DFT results

With optB86b-vdW on r2SCAN geometries, we obtain for Ti solute in hafnium boride (HfB2) (#191) (rich limits from the elemental reference phases or the onset of spontaneous vacancy formation, neglecting secondary compound phases) (remark: the same calculation in r2SCAN missed its lab check; may not be converged with the cell's size; this route is in doubt) an activation energy for Hf-vacancy-mediated diffusion at equilibrium under Hf-rich conditions, referenced to the most stable site of 10.94 eV and an activation energy for Hf-vacancy-mediated diffusion at equilibrium under B-rich conditions, referenced to the most stable site of 7.82 eV.